Computed values

When a neutral P monovacancy (site 4 of 7) in InGaAl5P7 (R3m) (42-atom supercell, referenced to the pure elements) is calculated with r²SCAN+D3(BJ)-ATM (remark: doubtful: it includes the strain energy of another functional's geometry), the energy of formation is 4.86 eV.